Simulation summary

formula & functional & result \\
\hline
H–Si–NH–Si(NH)(O)–OCH3 dimers at −1% strain & VASP (PBE, initial state) & N 1s BE shift 0.15 eV; right-atom Si 2p BE shift 1.25 eV \\
H$_{2}$N–Si–NH–Si–H surface dimer & Quantum ESPRESSO (PBE, equivalent core) & N 1s BE shift 0.14 eV; Si 2p CLS (left atom) 1.29 eV \\
H3C–Si(O)–O–Si(NH)–OH dimers & Quantum ESPRESSO (PBE, equivalent core) & N 1s BE shift -1.22 eV; right-atom Si 2p BE shift 1.87 eV \\
H–Si(NH)–O–Si(O)–OH dimer under +2% strain & r²SCAN ΔSCF with a full core hole & N 1s BE shift -1.50 eV; right-atom Si 2p BE shift 2.24 eV \\
H–Si(NH)(O)–O–Si–Br dimer under a strain of +2% & Quantum ESPRESSO (PBE, equivalent core) & N 1s BE shift -0.49 eV; right-atom Si 2p BE shift 1.58 eV \\
HO–Si–Si–NH$_{2}$ surface dimer under −1% strain & VASP (PBE, initial state) & N 1s BE shift 0.03 eV; Si 2p CLS (left atom) 0.63 eV; right-atom Si 2p BE shift 0.29 eV \\
NC–Si(NH)–O–Si–NH2 dimers at −1% strain & VASP (PBE, initial state) & N 1s BE shift -0.01 eV; Si 2p CLS (left atom) 0.78 eV \\
sulfur-bridged silicon dimer terminated by NC– (left) and –Cl (right) at a strain of +1.5% & VASP (PBE, half hole) & N 1s BE shift -1.41 eV; right-atom Si 2p BE shift 0.95 eV \\